First-principles data

When rorisite (CaFCl) (P4/nmm) (-1.2% biaxial strain in the (001) plane) is calculated with HSE06 hybrid DFT, the lowest zone-center optical phonon frequency (negative if imaginary) is 137.9 1/cm.